Calculated properties

- CrRu3 (space group P-6m2): r²SCAN+rVV10 calculated band gap 0.00 eV
- MnP-type VS(010), 7.9 Å film: DFT-HSE06 calculated band gap 0.00 eV
- ordered Hg0.25Zn0.75S0.25Te0.75(010) (space group Amm2), 21.2 Å film: DFT-HSE06 calculated band gap 0.97 eV
- SnZr3O8 (space group Immm): DFT-PBEsol calculated band gap 2.52 eV
- CuAgCo(110) (space group C2/m), 10.1 Å film: r²SCAN+rVV10 calculated band gap 0.00 eV
- InSbS (space group Pm): r²SCAN+rVV10 calculated band gap 1.10 eV
- Al3Ni3PtCo (space group Amm2): DFT-HSE06 calculated band gap 0.00 eV
- Pd4Sr2As3(100) (space group I-4m2), 4.3 Å film: DFT-HSE06 calculated band gap 0.00 eV
- V2CaO6(001) (space group C2/c), 11.1 Å film: HSE12 calculated band gap 4.77 eV
- Ga2GeTe(110) (space group I-42d), 16.8 Å film: WC (remark: doubtful: the result may owe much to the strain of another method's geometry) calculated band gap 0.58 eV
- MgHf2C (space group R3m), (11-20) surface, 6.5 Å film: DFT-r2SCAN calculated band gap 0.00 eV
- Pb7Ga2 (space group P-31m): OFR2 calculated band gap 0.00 eV